According to transition-state theory on HSE06-D3(BJ)//r²SCAN+rVV10, the reaction OH* + benzotriazole → C6H4N3* + H2O on amorphous HfO2 with 6.7 OH per nm² (1.19 nm² cell, gas at 10 Pa) (remark: r2SCAN+rVV10 missed its lab check on sticking probabilities; a lower path may exist; one patch of a glass that a learned potential made; other bonds change too) has a k_B T² d ln k/dT for the reaction from the adsorbed state at 250 °C of 0.32 eV, a log10(k/s⁻¹) from the adsorbed state at 250 °C of 10.2, a log10 of the rate constant of the reverse reaction in s⁻¹ at 250 °C of 12.9 and a log10 of the site-normalised forward rate (s⁻¹) at 250 °C, reverse step neglected of 4.3.

According to hybrid DFT (HSE06), missing O atom near the interface of amorphous SiO2 with amorphous InGaZnO4 (d = 0.3 Å from interface 1 into a-SiO2, first shell 1 In / 1 Si / 1 Zn) (remark: one site in one model) has a total spin moment in charge state 0 of 0.00 μB and a d_min(Si-Zn) across the vacancy, q = 0 of 2.48 Å.

At the optB86b-vdW on r²SCAN geometries level, vacancy-mediated ruthenium diffusion in niobium [Im-3m, #229] (on the Nb sublattice, in a pair with one Nb vacancy) (remark: not checked against measurements) shows a migration barrier in all three dimensions of 1.68 eV, a highest saddle-point energy for solute jumps, relative to the most stable solute–vacancy pair of 1.68 eV and a solute–vacancy binding energy (positive = attractive) of 0.21 eV.

At the RPBE on r²SCAN geometries level, substitutional Bi on the Ta site in amorphous TaN (averaged over sites) (remark: not checked against measurements; a learned potential made the glass; some hops end in hardly any well; some hops differ from the host atom's; only 1 site gave a value; sites were chosen for an easy hop of the host's atom) shows a vacancy-assisted diffusion activation energy measured from the Ta self-diffusion value (difference of migration barriers, less the binding to the vacancy) of -1.63 eV.

At the ωB97M-V/SMD//B3LYP-D4 level, the first transition state in the aqueous cleavage of the Si-H bond of Si(SiH3)(NH2)(OH)-H (a cluster model of silicon with nitrogen) by F⁻ (3 further explicit waters, etchant at 1 mol/L, associative path; at this point: Si-F forms) shows a Wiberg bond index of the Si–H bond to the leaving group of 0.84, a net atomic charge of the silicon centre from intrinsic atomic orbitals of 1.18 e, an IAO charge on the leaving H of -0.23 e and a WBI of the forming Si–F bond of 0.11.

At the HSE06 (relaxed in HSE06) level, hydrogen interstitial (H_i) in amorphous Ga-Zn oxide with Ga:Zn = 2:1 (model 6 (168 atoms/cell)) (remark: a learned potential made the glass; not checked against measurements; the RPA puts such levels lower in energy) shows a level depth E_C − ε(+1/-1) with each charge at its own most stable site (charge -1 limited to the hydride form) of -0.32 eV and a trap depth below E_C of the (+1/-1) level, with the energetically preferred site taken for each charge of -0.13 eV.

At the rev-vdW-DF2 level, Ta(CH3)3 surface species on an Al3Ta(110) slab with aluminum termination shows a shortest bond from adsorbate Ta to surface Ta of 2.66 Å, a d(Ta_ads–Al_surf), shortest of 2.79 Å, a d(C_ads–Al_surf), shortest of 2.21 Å and a longest intra-adsorbate Ta-C bond length of 2.37 Å.

According to rev-vdW-DF2, F2 adsorbed on bare NiAl(110) (coverage 1.08 per nm², reacted: split into 2 × F (on Al), 1 F-F bond opened) (remark: the same calculation in r2SCAN+rVV10 missed its lab check) has an adsorption energy with surface reaction, referenced to the gas-phase molecule (exothermic negative) of -7.46 eV.

At the hybrid DFT (HSE06) level, the F-decorated •Ge≡Ge_3 center in the near-interface region of an Al2O3/Ge(001) stack (0.3 Å below the upper Al2O3/Ge(001) interface (interface 1), in the Ge) (remark: one site in one model; the passivant also bonds to other atoms) shows a total spin moment in charge state 0 of 0.00 μB, a nearest-neighbour distance of the F atom (F–Al), q = 0 of 1.919 Å and an IAO-based partial atomic charge on F at total charge 0 of -0.53 e.

According to LAK on r²SCAN geometries, a Ga atom (with a share of the trapped electrons; neighbours O at 1.81, 1.93 and 1.95 Å; nearest metal Ga at 2.42 Å; 1.34 Å from the defect) at an O vacancy (charge 0; the missing O was bonded to 3 Ga; nearest metals Ga at 1.3 Å, Ga at 1.8 Å, Ga at 1.9 Å, Ga at 3.2 Å and Ga at 3.4 Å) in amorphous Ga2O3 (remark: such values missed their lab check; a learned potential made the glass; includes a lasting rearrangement of the glass) has a ⁷¹Ga quadrupole coupling constant (C_Q) of -27.9 MHz and a quadrupole asymmetry parameter η of 0.33.

At the r²SCAN+rVV10 level, Hf0.5Zr0.5O2 with the monoclinic P21/c structure, Al acceptors on 6.25% of the cation sublattice, O-site vacancies (1.56%) providing charge compensation (ε_xx = ε_yy = +1% referred to the polar phase's (111) plane, this phase's own lowest-energy orientation, one SQS realization, Hf15Zr15Al2O63) (remark: the monoclinic phase is strongly distorted) shows an average effective coordination number of Al of 5.1, an average length of bonds to Al of 1.912 Å, an average effective coordination number of Hf of 6.2, an average length of bonds to Hf of 2.114 Å, an average effective coordination number of Zr of 6.0 and an average length of bonds to Zr of 2.121 Å.

According to a collision-limit estimate on PBE0-D3(BJ), the gas-phase reaction B(OiPr)3 → B(OiPr)2 + OiPr (remark: not checked against measurements) has a common logarithm of an upper bound on the high-pressure-limit rate constant in s⁻¹ at 200 °C of -38.7, a common logarithm of an upper bound on the high-pressure-limit rate constant in s⁻¹ at 300 °C of -28.2 and a common logarithm of an upper bound on the high-pressure-limit rate constant in s⁻¹ at 400 °C of -20.8.

According to CCSD(T)-corrected RPA+rSE//r²SCAN+rVV10, H2O adsorbed on bare Si(100), with buckled dimers (p(2×2)) (coverage 0.85 per nm², intact) (remark: this method missed its lab check) has an adsorption energy E_ads (negative = exothermic) of -0.88 eV.

At the DFT (r2SCAN) level, Al occupying Sc sites at the coincidence-lattice interface of Al3Sc(111) against N-terminated TaN(0001) (WC structure) (1 antisite/0.87 nm², 1:4 surface-cell match, twist angle 0°, strain in TaN of -1.6% and -1.6%) (remark: this method missed its lab check; an idealized interface, with no sites tried inside the TaN; the conductor would break within itself first; the fracture surfaces are metastable) shows a ΔW_sep per antisite (Rice–Wang), antisite on the Al3Sc fracture surface, negative if embrittling of 0.17 eV and a change in the work of separation per unit area for an antisite atom on the Al3Sc fracture surface of 0.03 J m-2.

According to HSE06 on r²SCAN+rVV10 geometries, wurtzite-structure Al0.67Sc0.33N with 8.33% of its cation sites occupied by La ((0001) film, 0% biaxial strain, one Al28Sc16La4N48 SQS) (remark: this method missed its lab check) has a calculated electronic band gap (counting any defect levels) of 3.81 eV.

According to PBEsol ΔSCF on r²SCAN+rVV10 geometries, a P atom (in F4P; bonded to 4 F, and to O of the surface) of reacted PF5 (split into F4HOP (with OH from the slab, with no bond to the surface) and F (on Al)) on hydroxylated α-Al2O3(0001) surface with 15.3 bridging OH groups per nm² (at a coverage of 0.73/nm²) (remark: not checked against measurements; other products may be lower) has a phosphorus 2p3/2 core-electron binding energy shift (ΔCEBE) from P bonded to 5 F in gaseous PF5 of -3.21 eV.

At the LAK + Landauer transport level, the L12 Al3Sc(111) / Si-terminated fluorite NiSi2(111) junction (lower crystal first, 3:7 ratio of surface cells, max. strain 0.3%, 11° between close-packed directions of adjacent crystals) (remark: the same calculation in r2SCAN missed its lab check on sharp joins of pure metals; an idealized interface) shows a RA product of 2.72 fΩ m², an average electron backscattering probability at the interface for incidence from the lower Al3Sc of 59.1 %, an average electron reflection probability on incidence from the upper NiSi2 of 60.6 % and an area-normalized Landauer conductance of 0.2199 ×10¹⁵ S/m².

At the transition-state theory on ωB97M-V//r²SCAN+rVV10 level, the reaction [C6H6N]* + Ru(tmm)(CO)3 → [C6H6N]Ru(tmm)(CO)2* + CO (Ru(tmm)(CO)3 = tricarbonyl(trimethylenemethane)ruthenium) at a full inhibitor layer of aniline (bound by aniline → C6H6N* + H*; 1.4 per nm²), less one molecule per cell, on dried amorphous SiO2, with strained, exposed Si and 1.4 free OH per nm² (1.45 nm² cell, gas at 10 Pa) (remark: not checked against measurements; an unconfirmed saddle; one patch of a glass that a learned potential made; the slab has a lower form; with estimated vibrations) shows a log10(k/s⁻¹) from the adsorbed state at 250 °C of -5.5.

At the r²SCAN + T-matrix and Boltzmann transport level, a tantalum dopant on a silicon site (Ta_Si) in beta-silicon nitride (charge state +1, free-carrier scattering neglected, defect concentration 1 × 10²⁰ cm⁻³, directionally averaged) (remark: this method missed its lab check on dopants that give free carriers; the defect's scattering is probably a little low; this method makes the pure crystal's conductivity far too high) shows a κ_ph at room temperature for a 20 nm phonon-boundary scattering length of 17.2 W/(m·K), a κ_ph at room temperature for a 100 nm phonon-boundary scattering length of 29.8 W/(m·K) and a κ_ph at room temperature for a 1000 nm phonon-boundary scattering length of 41.2 W/(m·K).

According to rev-vdW-DF2, a substitutional Ni atom in the top layer of W(100) has a perpendicular height of nickel measured from the outermost atoms of the clean surface of -0.23 Å, a distance of Ni from the ideal lattice position of 0.34 Å, a shortest Ni–W distance of 2.57 Å, a net Bader charge of Ni of -0.39 e and a largest atomic displacement in the host lattice of 0.28 Å.

According to r²SCAN+rVV10, the reaction Si-O + NH3 → Si-NH2 + H-O of one molecule with one Si-O bond in porous carbon-doped oxide (SiCOH) with a methyl-to-silicon ratio of 2:3 (Si27C18O45H54 supercell) (typical-bond average, N = 3) (remark: barely checked against measurements; the glass is a bond-switching model; probably about 0.2 eV too low, to judge by coupled cluster on molecules) has an E(TS) − E(free molecule) − E(empty glass) of 1.55 eV and an E_act with respect to the molecule's most favorable state next to the bond of 1.73 eV.

At the LAK on r²SCAN geometries level, an O atom (bonded to 1 Ga and 2 Zn at 1.83 to 1.96 Å) in low-density a-InGaZnO4 model with ρ = 5.53 g·cm⁻³ (melt-quench model no. 2, without defects) (remark: such values missed their lab check; a learned potential made the glass) shows an electric quadrupole coupling constant C_Q of the O-17 nucleus of 2.69 MHz.

According to DFT (LDA), ZrO2 with the monoclinic P21/c structure, Sc acceptors on 6.25% of the cation sublattice, O-site vacancies (1.56%) providing charge compensation (zero external stress, random alloy modelled by one Zr30Sc2O63 SQS) (remark: not checked against measurements) has a shortest pseudocubic lattice parameter of 5.093 Å, an intermediate pseudo-cubic cell parameter of 5.166 Å and a largest pseudocubic lattice parameter of 5.245 Å.

At the rev-vdW-DF2//r²SCAN+rVV10 level, the reaction RuO4 → RuO3* + O* at a full inhibitor layer of ethanethiol (bound by EtSH → C2H5S* + ½ H2; 6.3 per nm²), less one molecule per cell, on Ru (0001), bare (supercell area of 1.57 nm²) (remark: not checked against measurements; an unconfirmed saddle; its electronic state is in doubt; the inhibitors move aside, over an unknown barrier) shows an activation energy from the adsorbed state of 0.33 eV.

According to optB86b-vdW on r²SCAN geometries, a copper dopant on a tantalum site (Cu_Ta) in tantalum nitride [P-6m2, #187] (chemical potentials bounded by the elemental phases or spontaneous vacancy formation, competing compounds not considered) (remark: not checked against measurements) has a solution energy of Cu under Ta-rich conditions, relative to bulk Cu of 4.00 eV and a solution energy of Cu under N-rich conditions, relative to bulk Cu of 1.33 eV.

At the a collision-limit estimate on CCSD(T)//PBE0-D3(BJ) with Lindemann falloff level, the gas-phase reaction Al(N(CH3)2)2(acac) → Al(N(CH3)2)(acac) + N(CH3)2 (acac: acetylacetonate) (remark: not checked against measurements) shows a lg(k_upper / s⁻¹) at 300 °C, 100 Pa of N2 of -13.2.

At the hybrid DFT (HSE06) level, W on Si's site in 4H-SiC [P63mc] (on the 2a site with 4 C neighbours at a mean 1.88 Å) (remark: a charge may not be stable) shows a q_min (lowest stable charge state) of -1 e.

At the HSE06 on r²SCAN geometries level, a Ga atom (bonded to 4 O; 3.39 Å from the defect) at interstitial H (charge -1; as H on metal; nearest metals Ga at 1.7 Å, Zn at 1.7 Å, Ga at 2.5 Å, Zn at 2.7 Å and Ga at 3.0 Å) in amorphous In-Ga-Zn oxide (In:Ga:Zn = 1:2:1) (remark: such values missed their lab check; a learned potential made the glass; usually not the lowest form at this charge; includes a lasting rearrangement of the glass) shows a ⁷¹Ga quadrupole coupling constant (C_Q) of -12.4 MHz.

At the RPBE//rev-vdW-DF2 level, CCHCH(C)O(ads) → CCHO(ads) + CHC(ads) on Ir(211) shows an E_a from the adsorbed reactant of 0.59 eV.

At the hybrid DFT (HSE06) level, F substituting for O in an orthorhombic Hf0.5Zr0.5O2 stack between TiN(111) electrodes with 5.6 nm⁻² excess O (1.3 angstrom from the electrode's outer atomic plane at interface no. 2, bonding partners 3 Ti and 1 Zr, 6.3×10¹³ per square centimetre) (remark: one site in one model; run without spin) shows a Bader electron transfer from the defect to the electrode of 0.49 and an atoms-in-molecules (AIM) net charge on the fluorine atom of -0.87 e.

According to optB88-vdW//rev-vdW-DF2, the reaction Mo((CH3)3CN)2(CH3NCH2)(N(CH3)2)* → Mo((CH3)3CN)2(N(CH3)2)* + CH3NCH2* on Mo(111) (remark: this method puts whole depositions too far uphill) has a reaction energy for separately adsorbed reactants and products of -1.33 eV.

At the HSE06 + Boltzmann transport with a constant relaxation time level, orthorhombic ruthenium diboride (r2SCAN-relaxed structure, a < c < b) (remark: the same calculation in r2SCAN missed its lab check on Hall coefficients for a constant mean free path; a component's sign depends on the scattering that is assumed) shows a 295 K ordinary Hall coeff. (low field, B along a, − for electrons, + for holes) of -0.742 ×10⁻¹⁰ m³/C, a normal Hall coefficient at 295 K (low field along b, negative for n-type conduction) of 2.88 ×10⁻¹⁰ m³/C, an initial slope dρ_H/dB of the ordinary Hall resistivity at 295 K for B ∥ c (negative if electron-like) of 8.26 ×10⁻¹⁰ m³/C and an ordinary R_H at 295 K (low-field limit, directional average, negative if electron-like) of 3.47 ×10⁻¹⁰ m³/C.